| crystal | space group | method | real part of the dielectric constant at a wavelength of 633 nm | imaginary part of the relative permittivity at 633 nm |
|---|---|---|---|---|
| Pt1 Zn1 Zr1 | No. 63 | r2SCAN | -1.2 | 19 |
| Ba1 La1 Mg2 | No. 123 | r2SCAN | -3.5 | 14 |
| Ga3 Ru1 Tm1 | No. 221 | r2SCAN | 3.3 | 27 |
| Ge2 Ir1 Ni1 Sr2 | No. 72 | r2SCAN+rVV10 | -2.7 | 12 |
| Co1 Ge4 | No. 152 | r2SCAN | 18 | 46 |
| LuRhIn | Pnma | r2SCAN | 0.40 | 16 |
| Fe3 Si2 Y1 | No. 194 | r2SCAN | -2.1 | 18 |
| Mo3 Pt1 Ti4 | No. 47 | r2SCAN | -3.8 | 23 |